Compound & Case & Method & Remark & ¹⁷O quadrupolar coupling constant C_Q [MHz] \\
\hline
amorphous InGaZnO4 of low density (5.24 g/cm³) & O atom (bonded to 2 In and 1 Ga at 1.84 to 2.38 Å), defect-free, quenched sample 8 & HSE06 on r2SCAN geometries & such values missed their lab check; a learned potential made the glass & 5.28 \\